Calculated properties

We ran HSE on C$_{14}$H$_{10}$CdO$_{6}$ (P2/c) and found that its calculated E$_{g}$ (direct) is 3.95 eV and its calculated band gap with SOC is 3.94 eV.

We ran HSE on SrNbAsO$_{6}$ (P312) and found that its calculated E$_{g}$ (direct) is 4.04 eV and its calculated band gap with SOC is 4.01 eV.

When LiUTiS4 (Imma) is calculated with HSE, the calculated E$_{g}$ (direct) is 1.55 eV.

When Ag$_{2}$(BF$_{4}$)F$_{2}$ (Pmc2$_{1}$) is calculated with HSE, the calculated E$_{g}$ (direct) is 0.10 eV.

We ran r²SCAN+U on Zn2CrTa2O8 (P-1) and found that its calculated E$_{g}$ (direct) is 1.37 eV and its calculated band gap with SOC is 1.34 eV.

We ran r²SCAN on LiMnHfS4 (Imma) and found that its calculated E$_{g}$ (direct) is 0.51 eV and its calculated band gap with SOC is 0.43 eV.

We ran HSE on Br8KPb2U (#10) and found that its calculated E$_{g}$ (direct) is 2.21 eV.

We ran HSE on RbCdCl$_{2}$F (P4/mmm) and found that its calculated E$_{g}$ (direct) is 4.81 eV and its calculated band gap with SOC is 3.93 eV.

We ran GW (G0W0 from r²SCAN) on BaSr$_{2}$Sb$_{2}$ (P$\bar{3}$m1) and found that its calculated E$_{g}$ (direct) is 2.43 eV, its QP renormalization factor Z$_{VBM}$ is 0.76, its quasiparticle renormalization factor Z at the CBM is 0.78, its calculated band gap with SOC is 1.99 eV and its calculated min. direct gap (incl. SOC) is 2.37 eV.

We ran HSE on Cs2HgSnCl6 (Fm-3m) and found that its calculated E$_{g}$ (direct) is 2.10 eV, its calculated band gap with SOC is 1.16 eV and its calculated min. direct gap (incl. SOC) is 2.09 eV.

When Cs$_{2}$ZrAs$_{2}$O$_{6}$ (P$\bar{3}$m1) is calculated with HSE, the calculated E$_{g}$ (direct) is 4.55 eV and the calculated band gap with SOC is 4.38 eV.

When Ca$_{5}$Te$_{3}$O$_{14}$ (Cmce) is calculated with HSE, the calculated E$_{g}$ (direct) is 3.81 eV, the calculated band gap with SOC is 3.70 eV and the calculated min. direct gap (incl. SOC) is 3.82 eV.

We ran r²SCAN+rVV10 on KRhTe2 (R-3m) and found that its calculated E$_{g}$ (direct) is 0.96 eV and its calculated band gap with SOC is 0.40 eV.

When Hg$_{3}$MnO$_{2}$F$_{6}$ (P$\bar{3}$m1) is calculated with HSE, the calculated E$_{g}$ (direct) is 3.78 eV and the calculated band gap with SOC is 3.69 eV.

We ran r²SCAN+rVV10 on Zn$_{2}$AsAt (I$\bar{4}$2d) and found that its calculated E$_{g}$ (direct) is 1.20 eV, its calculated band gap with SOC is 0.75 eV and its calculated min. direct gap (incl. SOC) is 0.75 eV.

When C$_{8}$H$_{14}$O$_{2}$N$_{2}$ (P$\bar{1}$) is calculated with HSE, the calculated E$_{g}$ (direct) is 6.40 eV and the calculated band gap with SOC is 6.23 eV.